Computed values

According to DFT (PBEsol), RbMgInTe$_{2}$ (Cmme) has a density of states within about 0.2 eV of the Fermi level of 0.179 states/eV per atom.
At the PET-MAD-S 1.6 (machine-learned potential) level, GeSn$_{6}$C (Amm2) shows a volume of 28.1 Å³/atom.
According to rev-vdW-DF2, Hf$_{4}$ZrS$_{8}$Te$_{2}$ (C2/m) (under 1 GPa) has a volume of 23.5 Å³/atom.
At the rSCAN level, BiSF (Pnma) (remark: doubtful: it includes the strain energy of another functional's geometry) shows a formation energy of -1.41 eV/atom.
At the r2SCAN meta-GGA level, SrCd$_{2}$YTe$_{4}$ (P2/m) shows a volume of 32.2 Å³/atom.
At the HSE06 hybrid DFT level, InAl5As4P2 (P3m1) (at 6 GPa) shows an onset of strong absorption (10 per μm) of 3.733 eV, a reflectance at 589 nm of 24.25 %, a refractive index at 589 nm of 2.941, an extinction coefficient at 589 nm of 0.000, a refractive index at 193 nm of 2.186 and an extinction coefficient at 193 nm of 3.019.
At the HSE06 hybrid DFT level, ordered Cd$_{0.5}$Zn$_{0.5}$Te (Pna2$_{1}$) ([001] axis strained uniaxially by -2.4%) shows a calculated band gap of 1.91 eV.
At the DFT (PBEsol) level, TaAlN (P4/nmm) (remark: without LO-TO splitting) shows a highest zone-center phonon of 633 cm-1.
At the HISS level, GdSiO (C2/m) shows a largest spin moment on one atom of 6.855 μB.
At the r2SCAN meta-GGA level, Al$_{2}$B$_{6}$N$_{5}$P$_{3}$ (P3m1) ([1-100] axis strained uniaxially by +2%) shows a volume of 9.4 Å³/atom.
At the HSE06 hybrid DFT level, Au$_{2}$AgZn (P4/mmm) shows a density of states within about 0.2 eV of the Fermi level of 0.232 states/eV per atom and a mean Fermi velocity of 13.80 10⁵ m/s.
At the PBEsol+SOC level, FeS (P-6m2) (under 12 GPa) (remark: not the ground state) shows a calculated band gap of 0.00 eV. Experiment gives FeS (phase not stated) at ambient pressure a band gap of 0.1 eV.
At the r2SCAN meta-GGA level, Rh$_{4}$NiAl$_{5}$ (P4/mmm) shows a formation energy of -1.06 eV/atom.
According to rev-vdW-DF2, HfSn4S4Se6 (P3m1) (-1% biaxial strain in the (0001) plane) has an onset of strong absorption (10 per μm) of 1.685 eV, a reflectance at 589 nm of 38.87 %, a refractive index at 589 nm of 3.993, an extinction coefficient at 589 nm of 1.096, a refractive index at 193 nm of 1.493 and an extinction coefficient at 193 nm of 2.427.
According to DFT (PBEsol), V$_{2}$Al$_{5}$Fe (Cmmm) (under 10 GPa) has a volume of 13.2 Å³/atom.
According to HSE06+D3, C$_{2}$N$_{4}$O$_{4}$Se$_{3}$ (C2/c) has a volume of 17.0 Å³/atom.